At the ωB97M-V//ωB97X-D3(BJ) level, gaseous SnPhCl3 (name: trichloro(phenyl)tin) shows a C(2p) character of the hole left by vertical ionisation of 98 % and a r_rms of the orbital vacated on vertical ionisation of 1.8 Å.
At the ωB97M-V//ωB97X-D3(BJ) level, gaseous GeMe3(OPh) (name: trimethyl(phenoxy)germane) shows a C(2p) character of the hole left by vertical ionisation of 81 %, an O(2p) character of the hole left by vertical ionisation of 16 % and a r_rms of the orbital vacated on vertical ionisation of 2.0 Å.